DFT results

MgHfGa (P63/mmc) was studied in r²SCAN, where its absolute value of eQV_zz/h at the hafnium nucleus equals 2638 MHz, its highest pure quadrupole resonance frequency of hafnium equals 565 MHz, its EFG Vzz (Ga) equals 1.87 ×10²¹ V/m², its ηQ(Ga) equals 0.00, its absolute value of eQV_zz/h at the gallium nucleus equals 7.75 MHz and its highest pure quadrupole resonance frequency of gallium equals 3.88 MHz.
InB5O8(OH)2 (C2, monoclinic) was studied in r²SCAN, where its absolute value of eQV_zz/h at the hydrogen nucleus equals 0.085 MHz and its highest pure quadrupole resonance frequency of hydrogen equals 0.072 MHz.